First-principles data

According to HSE06 on r²SCAN geometries, a Ga atom (bonded to 4 O; 3.81 Å from the defect) at an O vacancy holding one H (charge -1; as H on metal; the missing O was bonded to 2 Ga and 2 Zn; nearest metals Ga at 1.8 Å, Zn at 2.5 Å, Ga at 2.9 Å, In at 3.3 Å and Zn at 3.5 Å) in low-density a-InGaZnO4 (ρ = 5.24 g/cm³) (remark: such values missed their lab check; a learned potential made the glass; it may ionize in a larger cell; metals trap two of the electrons, and in HSE06 such forms are almost never as stable as charge +1; includes a lasting rearrangement of the glass) has a quadrupole coupling C_Q of ⁷¹Ga of 17.6 MHz.